compound & space group & theory & surface formation energy [J/m2] \\
\hline
(01-12) GaNi11Ge4Si2O24 surface & P-3m1, No. 164 & r2SCAN meta-GGA & 1.23 \\